Simulation summary

formula  symmetry  system  lab value  functional  remark  result
tetragonal Al5Ni2RhRu2 (110) surface  No. 99  8.4 Å slab  -  HSE06 hybrid DFT  -  work function φ 4.85 eV
monoclinic Sn2Si5 (001) surface  No. 12  9.2 Å slab, dangling bonds saturated with H  -  HSE06 hybrid DFT  -  distance between the slab's top and bottom atomic planes, not counting H 7.981 Å; closest contact distance among atoms other than hydrogen 2.336 Å
hexagonal Cu6Mg6Ca  No. 191  neutral antisite Ca on the Mg sublattice (14-fold site), 39-atom cell, chemical potentials of the pure elements  -  DFT (PBEsol)  -  E_f 0.31 eV
monoclinic YAlO3  No. 12  -  YAlO3 (perovskite, Pnma): formation enthalpy -1813.4 kJ/mol, or -3.7589 eV/atom (298 K)  r2SCAN meta-GGA  -  formation enthalpy -3.55 eV atom⁻¹
Hf2SeSTe2  C2/m  -  -  r2SCAN+D3(BJ)  -  crystal density 7.301 g cm⁻³; average nearest-neighbor distance 2.681 Å; a 13.17 Å; cell length b 7.610 Å; c 8.946 Å; interaxial angle β in the conventional cell 132.8 deg
orthorhombic AlIn7P8  No. 42  neutral antisite P on the In sublattice (site 1 of 3), 32 atoms per supercell  -  TM  -  total magnetic moment per cell 0.000 μ_B; maximum site-projected spin moment 0.000 μ_B
tetragonal CoRhP (100) surface  No. 129  19.2 Å slab  -  r2SCAN meta-GGA  -  average nearest-neighbor distance 2.215 Å; height difference between the highest and lowest nuclei in the film 17.56 Å; minimum nearest-neighbour distance 2.168 Å
monoclinic SnSeS  No. 7  -  -  SevenNet-l3i5+D3(BJ) (machine-learned potential)  -  formation enthalpy -0.34 eV atom⁻¹
monoclinic AlInY2N4  No. 6  Pb atom occupying an Al lattice site, 1/4 substitution  -  r2SCAN+rVV10  -  total magnetic moment per cell 0.926 μ_B; maximum site-projected spin moment 0.232 μ_B
triclinic Ga2MnS2Se2  No. 1  Sn atom occupying a Ga lattice site (site 2 of 2), 1/10 substitution  -  HSE06 hybrid DFT  -  calculated largest spacing between adjacent energy levels near the Fermi level 1.290 eV; calculated E_gap (HOMO-LUMO) 0.793 eV; total magnetic moment per cell 24 μ_B; maximum site-projected spin moment 4.504 μ_B
Sc4Au3In  C2/m  -  -  r2SCAN meta-GGA  -  density of electronic states g(E) within roughly 0.4 eV on either side of the Fermi level 0.729 states/eV per atom
tetragonal Ga4GeSb2Te (100) surface  No. 121  9.0 Å slab  -  HSE06 hybrid DFT  -  valence band maximum below the vacuum level 4.52 eV
monoclinic AgMoCaSrO6  No. 8  -  -  PET-OMat-S (machine-learned potential)  -  highest Γ-point phonon frequency of the simulation cell 716.6 cm-1
AgCd2GaSe4  I-42m  (100) surface, 6.0 Å film  -  HISS  doubtful: it includes the strain energy of another functional's geometry  surface energy σ 0.56 J/m2
monoclinic Al2Ga3Sb5 (100) surface  No. 5  9.7 Å slab  Al0.4Ga0.6Sb (alloy, F-43m): band gap 1.16 eV (300 K, cast ingot, p-type 8.6e17 to 2.8e18 cm-3, optical)  HSE06 hybrid DFT  -  calculated band-gap energy 1.03 eV
monoclinic Sn2Ge5Se2Te5  No. 8  neutral Ge-site vacancy (site 1 of 5), 42-atom cell, chemical potentials of the pure elements  -  rev-vdW-DF2  doubtful: it includes the strain energy of another functional's geometry  E_f 0.99 eV
tetragonal Rh2NbCa (110) surface  No. 123  11.1 Å slab  -  rVV10  -  work function φ 3.79 eV
orthorhombic FeTi3N  No. 63  S atom occupying a N lattice site, 1/6 substitution  -  DFT (PBEsol)  -  density of electronic states g(E) within roughly 0.4 eV on either side of the Fermi level 0.725 states/eV per atom
cubic Zr3HfCN3  No. 221  -  -  AM05  -  density of electronic states g(E) within roughly 0.4 eV on either side of the Fermi level 0.306 states/eV per atom
LiNbO3-type ZnGeO3  R3c  Cu substituting for Zn, 1 in 8  -  DFT-LDA  -  total magnetic moment per cell 1 μ_B; maximum site-projected spin moment 0.612 μ_B
tetragonal Ni2YLa2B2N3  No. 139  -  -  DFT (PBEsol)  -  cell volume per atom 13.0 Å3/atom
dihafnium selenide  -  slab cut parallel to the (0001) plane, approximately 12 Å thick, with Zr on the outermost Hf sites  -  HSE06 hybrid DFT  -  work function φ 4.24 eV
tetragonal Al7PSb6  No. 119  -  -  optB88-vdW  -  calculated largest spacing between adjacent energy levels near the Fermi level 0.962 eV; calculated E_gap (HOMO-LUMO) 0.962 eV
L12 PtFe3  No. 221  -  ordered moment 2.7 μB (ordered fcc, for Fe)  DFT-LDA  -  density of electronic states g(E) within roughly 0.4 eV on either side of the Fermi level 1.563 states/eV per atom; spin polarization ratio near the Fermi energy -2.71 %; maximum site-projected spin moment 2.379 μ_B